Computed values

SiH3N(C(CH3)(NCH3))(CH3) adsorbed on Ru/Si-terminated CsCl-type RuSi(110) by r²SCAN+rVV10//rev-vdW-DF2 (remark: the same calculation in rev-vdW-DF2 missed its lab check on binding energies; some starts fell apart, so it may be short-lived) -> adsorption Gibbs free energy ΔG_ads(T, p) at T = 200 °C and p = 10 Pa, harmonic approximation -0.97 eV, adsorption Gibbs free energy ΔG_ads(T, p) at T = 300 °C and p = 10 Pa, harmonic approximation -0.66 eV, adsorption Gibbs free energy ΔG_ads(T, p) at T = 400 °C and p = 10 Pa, harmonic approximation -0.34 eV
reaction [Co(H₂O)₆]²⁺ + C₂O₄²⁻ ⇌ [Co(C₂O₄)(H₂O)₄] + 2 H₂O in aqueous solution, ligand, in any protonation state: oxalate by LC-ωPBE-D3(BJ)/SMD//B3LYP-D4 with no outer waters (remark: the same calculation in ωB97M-V/SMD missed its lab check; the method's mean absolute error on like measurements is 8.8 log units) -> log10 of the stability constant at 25 °C 14.9
diamond cubic Si (Fd-3m), As on Si's site next to interstitial N, charge +1, spin 1/2, about C1 symmetry by DD-PBE0 on HSE06 geometries (remark: this charge is never the stable one) -> total spin population on the As atoms 0.01 electrons, total spin population on the N atoms 0.02 electrons, total spin population on the Si atoms 0.97 electrons
loss of one B atom from adsorbed BBB to the Al/Ir-terminated IrAl(110) surface, leaving B2* and B* by r²SCAN+rVV10//rev-vdW-DF2 (remark: not checked against measurements) -> ΔE of reaction with adsorbates at infinite separation 0.16 eV
a-In-Zn-O (cation ratio In:Zn = 1:1), O atom (bonded to 3 In and 1 Zn; 3.82 Å from the defect) at interstitial H (charge +1; as a hydroxyl; nearest metals In at 2.3 Å, Zn at 2.5 Å, In at 2.6 Å, In at 2.6 Å and In at 2.9 Å) by r2SCAN (remark: such values missed their lab check; a learned potential made the glass) -> ¹⁷O quadrupolar coupling constant C_Q 2.21 MHz, quadrupolar asymmetry parameter ηQ 0.87
vacancy of Te beside a vacancy of Te across the layer in free-standing monolayer 2H-WTe2 by r²SCAN+rVV10 (remark: not checked against measurements) -> formation energy for q = 0 with μ_Te = E(bulk Te) 3.95 eV
aqueous [Cu(C₂H₄NO₂)₂]⁻ ion, distorted T-shaped, singlet, ligand bound by 2 amine N and 1 carboxyl O; ligand, in any protonation state: glycinate by ωB97M-V/SMD//B3LYP-D4 with no outer waters -> Cu partial atomic charge (IAO) 0.67 e, mean intrinsic atomic orbital charge per glycinate ligand -0.83 e, IAO partial charge of the most positively charged hydrogen atom 0.333 e
β-Ga2O3 (C2/m), Ti on Ga's site, in its lowest form at each charge by r2SCAN (remark: not checked against measurements) -> defect relaxation volume for q = 0 3.6 Å³
amorphous HfO2 with 6.7 OH per nm², reaction O-H* + ZrCl4 → O-ZrCl3* + HCl (first ligand exchange), 1.19 nm² cell by transition-state theory on r²SCAN+rVV10 (remark: this method missed its lab check on barriers; one patch of a glass that a learned potential made; the saddle may be that of another motion) -> log10 of the rate constant in s⁻¹ from the adsorbed state at 100 °C -2.9, log10 of the rate constant in s⁻¹ from the adsorbed state at 200 °C 0.6, log10 of the rate constant in s⁻¹ from the adsorbed state at 300 °C 3.0, log10 of the rate constant in s⁻¹ from the adsorbed state at 400 °C 4.6
4H-SiC, Na dopant on a Si site, 4H, Si(k) site, neutral charge state, 3 unpaired electrons, direction-averaged by HSE06 (partly with r²SCAN force constants) + T-matrix and Boltzmann transport (remark: the same calculation in r2SCAN missed its lab check; leaves out scattering by the defect's spin or reorientation; the change in the bonds probably reaches beyond the atoms calculated; from a small supercell, whose images affect the defect strongly) -> defect concentration for a 10% reduction in lattice thermal conductivity at 300 K 2.3e+18 cm⁻³, defect concentration for a 50% reduction in lattice thermal conductivity at 300 K 4.9e+19 cm⁻³
Mo(C₆H₆) surface species on a Mo₃Si(110) slab with silicon termination by rev-vdW-DF2 (remark: this method missed its lab check) -> ΔEf (vs. Mo(s), CH₄(g), H₂(g)) 5.19 eV
*OSiO → *SiO + *O on t-MoSi₂(112) (tetragonal phase, Si-terminated) by RPBE//rev-vdW-DF2 (remark: the surface itself rearranges) -> barrier height from the adsorbed reactant to the transition state 1.30 eV
reaction Al(C2H5)* → Al* + C2H5* on Al-terminated Al3Ta(110) by harmonic transition-state theory on r²SCAN+rVV10//rev-vdW-DF2 (remark: the same calculation in rev-vdW-DF2 missed its lab check on barriers) -> log10 k_fwd (s⁻¹) at 200 °C 6.1, log10 k_fwd (s⁻¹) at 300 °C 7.2, log10 k_fwd (s⁻¹) at 400 °C 8.0, log10 kb (s⁻¹ per site, unit coverages) at 300 °C 7.3
unsupported (100) nanosheet comprising 8 cationic layers of orthorhombic Pca21-Hf₀.₅Zr₀.₅O₂, polar c axis, alternating Hf and Zr planes, relaxed in-plane lattice parameters, as-cut areas used, clean surfaces labeled by the as-cut polarization by r²SCAN+rVV10 (remark: not checked against measurements; the film left that phase as it relaxed, and what it became depends on the search) -> average bond length of 2-fold coordinated O at the negative polar surface 1.98 Å, average net Bader charge of O with 2 cation neighbors at the P− surface -1.24 e, average bond length of 4-fold coordinated O at the negative polar surface 2.22 Å, average net Bader charge of O with 4 cation neighbors at the P− surface -1.36 e
a-SiO₂ slab with 4.1 surface OH per nm², reaction O-[C3H9Si]* + Ru(EtCp)2 → O-Ru(EtCp)* + [C3H9Si]EtCp (Ru(EtCp)2 = bis(ethylcyclopentadienyl)ruthenium) at a full inhibitor layer of (dimethylamino)trimethylsilane (bound by SiMe3(NMe2) + H* → SiC3H9* + C2H7N; 2.8 per nm²), A = 1.45 nm², P = 10 Pa by transition-state theory on ωB97M-V//r²SCAN+rVV10 (remark: not checked against measurements; from a constrained structure, not a true saddle; one patch of a glass that a learned potential made; the final products' energy is unknown; the slab has a lower form; with estimated vibrations) -> log10 of the net turnover frequency in s⁻¹ at 150 °C, neglecting competing reactions -55.0, log10 of the net turnover frequency in s⁻¹ at 250 °C, neglecting competing reactions -45.1, log10 of the net turnover frequency in s⁻¹ at 350 °C, neglecting competing reactions -38.4
InGaZnO₄ (P2/m, monoclinic), Tc dopant on a Ga site, Ga and Zn ordered in rows, charge +2, spin 1, about Cs symmetry, nucleus: Tc with 5 O at 1.78 to 2.10 Å, part of the defect and with the most spin by DD-PBE0 on HSE06 geometries (remark: transition-metal guests' couplings missed their lab check; the orbital term is left out, and may be large) -> isotropic ⁹⁹Tc hyperfine coupling a -337 MHz, axial ⁹⁹Tc hyperfine coupling b (A∥ = a + 2b) 65.6 MHz
gaseous Sr(OH)⁻, singlet, anion of: hydroxostrontium by ωB97X-D3(BJ) -> zero-point energy EZP 0.309 eV
SiH3Cl adsorbed on Si-terminated CoSi2(111) by detailed balance with unit sticking on r²SCAN+rVV10//rev-vdW-DF2 (remark: the same calculation in rev-vdW-DF2 missed its lab check on binding energies) -> desorption rate constant at 200 °C, log10(k/s⁻¹) 12.4, desorption rate constant at 300 °C, log10(k/s⁻¹) 12.7, desorption rate constant at 400 °C, log10(k/s⁻¹) 12.9
elementary step Pt(CH₃)(CO)₂* → Pt(CH₃)(CO)* + CO* on Si-terminated PtSi(011) (b < a < c setting) by rev-vdW-DF2 (remark: this method puts whole depositions too far uphill; a pose with a barely broken bond is lower) -> ΔE of reaction with adsorbates at infinite separation -0.14 eV
amorphous In-Ga-Zn oxide (In:Ga:Zn = 4:2:3), In atom (neighbours O at 2.11, 2.13, 2.20, 2.33 and 2.34 Å; H at 1.81 Å; nearest metal Ga at 2.97 Å; 1.81 Å from the defect) at an O vacancy holding two H (charge 0; as two H on metals; the missing O was bonded to 3 In and 1 Zn; nearest metals Zn at 2.1 Å, In at 2.2 Å, In at 2.3 Å, In at 2.5 Å and Zn at 3.1 Å) by HSE06 ΔSCF on r²SCAN geometries (remark: not checked against measurements; a learned potential made the glass) -> ΔBE(In 3d) relative to the In mean in the defect-free film -0.10 eV
bixbyite In₂O₃, F dopant on an O site neighboring a N dopant on an O site, +1 charge state, S = 1/2, symmetry close to C1 by r²SCAN on HSE06 geometries -> total spin population on the F atoms 0.01 electrons, total spin population on the In atoms -0.01 electrons, total spin population on the N atoms 0.84 electrons, total spin population on the O atoms 0.16 electrons
wurtzite AlN with Sc on 8.33% of the cation sites, (0001) film at -2% biaxial strain, one quasi-random Al44Sc4N48 cell, single domain by r²SCAN+rVV10 (remark: not checked against measurements) -> e33 1.31 C/m², e31 -0.74 C/m², e15 -0.45 C/m², e31,f -1.15 C/m²
2H-WSe₂, N dopant on a Se site neighboring a Nb dopant on a W site, 2H polytype, at the measured lattice, charge 0, Cs symmetry, local vibrational mode: the highest of 3 by r2SCAN -> harmonic vibrational frequency 610 cm⁻¹, harmonic vibrational frequency with the defect's ¹⁴N replaced by ¹⁵N 591 cm⁻¹
gaseous CrI, name: chromium monoiodide by B2GP-PLYP-D3(BJ)//ωB97X-D3(BJ) (remark: not checked against measurements; includes a large, rough spin-orbit shift) -> vertical IP 8.05 eV, AIE 8.03 eV